With rev-vdW-DF2, we obtain for the band of the O-H stretch of weakly hydrogen-bonded OH bonded to Si (the lower in wavenumber of 2 such; one mode per cell) at the reacting site after the step O-SiMe3* + ZnEt2 → O-ZnEt* + SiMe3Et (earlier: SiMe3(NMe2) binds at O-H and loses NMe2 as HNMe2) on low-cristobalite SiO2(101) (single-silanol coverage: 4.9 nm⁻²) (1.6 nm² cell) (remark: not checked against measurements; the product may have lower forms) an IIR per cell (E ⊥ surface) of 0.0 km/mol.
With r2SCAN+rVV10, we obtain for the band of the W-O stretch of O bonded to Ga and W (mixed with the Ga-O stretch of O bonded to Ga and W; one mode per cell) at the reacting site before the step O-WF5* + H2O → O-WF4(OH)* + HF (earlier: WF6 binds at O-H and loses F as HF) on a-InGaZnO4 terminated by OH at an areal density of 6.9 nm⁻² (1.2 nm² cell) (remark: not checked against measurements; one small patch, and a learned potential made the glass) an IIR per cell (E ⊥ surface) of 33 km/mol.
Calculations on the band of the Si-O stretch of O bonded to three La and Si (mixed with the symmetric N-C stretch of CH3 bonded to N; the higher in wavenumber of 2 such; one mode per cell) at the reacting site after the step SiMe3(NMe2) → SiMe3* + NMe2* on bare h-La2O3(0001) (1.2 nm² cell) with rev-vdW-DF2 (remark: not checked against measurements; the product may have lower forms) yield an IIR per cell (E ⊥ surface) of 91 km/mol.
With GGA-PBEsol, we obtain for the band of the Mo-O stretch of O bonded to two Al and Mo (mixed with the Al-O stretch of O bonded to two Al and Mo; one mode per cell) at the reacting site after the step MoCl5 → MoCl4* + Cl* on Al2O3(0001) (α phase, bare surface) (1.4 nm² cell) (remark: not checked against measurements; the product may have lower forms) an IIR per cell (E ⊥ surface) of 93 km/mol.
With GGA-PBEsol, we obtain for the band of the umbrella of CH3 bonded to N (one mode per cell) at the reacting site after the step NMe2* → NMe* + CH3* (earlier: NMe2 is adsorbed alone) on clean (110) surface of molybdenum (1.1 nm² cell) (remark: not checked against measurements; the product may have lower forms) an IIR per cell (E ⊥ surface) of 4.5 km/mol.
With GGA-PBEsol, we obtain for the band of the N-C stretch of CH2 bonded to N and Ru (mixed with the N-C stretch of CH3 bonded to N; one mode per cell) at the reacting site after the step NMe2* → MeN=CH2* + H* (earlier: NMe2 is adsorbed alone) on clean (0001) surface of ruthenium (1.0 nm² cell) (remark: not checked against measurements; the product may have lower forms) an IIR per cell (E ⊥ surface) of 0.9 km/mol.
Calculations on the band of the wag of BH2 bonded to B and N (the lower in wavenumber of 2 such; 2 modes per cell) at the reacting site after the step N-H* + B2H6 → N-B2H5* + H2 on β-Si3N4(0001) surface terminated with 6.0 NH2 and 6.0 NH per nm² (1.5 nm² cell) with r2SCAN+rVV10 (remark: not checked against measurements; the product may have lower forms) yield an IIR per cell (E ⊥ surface) of 4.6 km/mol.
With GGA-PBEsol, we obtain for the band of the rock of CH3 bonded to Si (the highest in wavenumber of 3 such; 2 modes per cell) at the reacting site after the step SiMe2(NMe2)2 → SiMe2(NMe2)* + NMe2* on clean monoclinic HfO2(-111) surface (1.3 nm² cell) (remark: not checked against measurements; the product may have lower forms) an IIR per cell (E ⊥ surface) of 3.2 km/mol.
With r2SCAN+rVV10, we obtain for the band of the antisymmetric N-C stretch of CH3 bonded to N (mixed with the rock of CH3 bonded to N; the lower in wavenumber of 2 such; one mode per cell) at the reacting site after the step SiMe3* → SiMe2* + Me* (earlier: SiMe3(NMe2) dissociates at its bond to NMe2) on clean (111) surface of aluminum (1.1 nm² cell) (remark: not checked against measurements; the product may have lower forms) an IIR per cell (E ⊥ surface) of 0.0 km/mol.
With r2SCAN+rVV10, we obtain for the band of the bend of SiH bonded to two Cl and Ge (the lower in wavenumber of 2 such; one mode per cell) at the reacting site after the step SiH2Cl2(g) → SiHCl2* + H* (at the two atoms of one dimer (bare Si and bare Ge)) on clean Si(001)-2×1 (2.4 nm² cell) (remark: not checked against measurements; the product may have lower forms) an IIR per cell (E ⊥ surface) of 81 km/mol.
With r2SCAN+rVV10, we obtain for the band of the skeletal bend at B bonded to two F and two Rh (mixed with the symmetric B-F stretch of F bonded to B; the higher in wavenumber of 2 such; one mode per cell) at the reacting site before the step F* + BF2* → BF3 (earlier: BF3 dissociates at its bond to F) on clean (111) surface of rhodium (1.0 nm² cell) (remark: not checked against measurements) an IIR per cell (E ⊥ surface) of 15 km/mol.
With GGA-PBEsol, we obtain for the band of the Ge-N stretch of N bonded to two C and Ge (mixed with the symmetric N-C stretch of CH3 bonded to N; one mode per cell) at the reacting site after the step Ge-H* + SiMe3(NMe2) → Ge-NMe2* + SiHMe3 on Ge(100)-(2×1), with one H on each dimer atom (1.3 nm² cell) (remark: not checked against measurements; the product may have lower forms; rough, from few k-points) an integrated IR absorption intensity per cell, summed over both in-plane polarisations of 17 km/mol.
Calculations on the band of the bend of PH bonded to Ga, In and P (the lower in wavenumber of 2 such; one mode per cell) at the reacting site before the step Zn(CH3)2(g) + H* → ZnCH3* + CH4(g) (at a surface P atom; with one H on each dimer) on In0.5Ga0.5P(001)-(2×2) surface covered by H (1.3 nm² cell) with GGA-PBEsol (remark: not checked against measurements) yield an IIR per cell (E ⊥ surface) of 0.0 km/mol.
Calculations on the band of the O-H stretch of OH bonded to Ga (the lower in wavenumber of 2 such; one mode per cell) at the reacting site after the step O-H* + SiMe3(NMe2) → O-SiMe3* + HNMe2 on saturated GaAs(110) with one Ga–OH bond per topmost Ga and one As–H bond per topmost As (1.4 nm² cell) with r2SCAN+rVV10 (remark: not checked against measurements; the product may have lower forms) yield an IIR per cell (E ⊥ surface) of 5.1 km/mol.